When the (010) surface of AlH3 (Pnnm) (7.4 Å film) is calculated with HSE06@PBE, the ionization potential (IP) is 7.7 eV. When a nanosheet of tetragonal PtZnO2 (P4/nmm, #129) (1L nanosheet) is calculated with HSE06@PBE, the ionization potential (IP) is 6.7 eV.